Au5Al4 [Immm] / r2SCAN / single-crystal elastic constant C11 140 GPa / single-crystal elastic constant C12 105 GPa / single-crystal elastic constant C13 99.7 GPa / single-crystal elastic constant C22 280 GPa / single-crystal elastic constant C23 103 GPa / single-crystal elastic constant C33 157 GPa
NbHfBa₂N₄ [P4mm, tetragonal] / r2SCAN (remark: elastically unstable) / single-crystal elastic constant C11 138 GPa / single-crystal elastic constant C12 170 GPa / single-crystal elastic constant C13 74.2 GPa / single-crystal elastic constant C33 139 GPa / single-crystal elastic constant C44 33.0 GPa / single-crystal elastic constant C66 98.3 GPa